Mg8Zn3GaSe12(11-2) [P1] by r2SCAN -> γ_surf 0.46 J/m^2
In3AlO6 [Pna21], (120) surface by r2SCAN -> γ_surf 1.35 J/m^2